Simulation summary

With DFT (PBE), we obtain for Ti4CoBi2 (space group No. 140) a mass per unit volume of 8.12 g/cc, an energy relative to competing phases of -89 meV/atom, an E_coh per atom of 4.79 eV atom⁻¹ and an electronic DOS g(E_F) of 0.54 per eV per atom.

With r2SCAN meta-GGA, we obtain for LiCuSnF6 (space group No. 146) a mass per unit volume of 4.47 g/cc and an E_coh per atom of 4.00 eV atom⁻¹.

Calculations on EuICl (space group P4/nmm) with r2SCAN+rVV10 yield a mass per unit volume of 5.77 g/cc and an E_coh per atom of 4.10 eV atom⁻¹.

With DFT (PBE), we obtain for CsAuBr4 (space group P21/c) a mass per unit volume of 4.38 g/cc, an energy relative to competing phases of -24 meV/atom and an E_coh per atom of 2.35 eV atom⁻¹.